First-principles data

[r2SCAN] YLu3Ag2O4 (space group Amm2): mean distance from Lu to its 4 nearest neighbours = 2.185 Å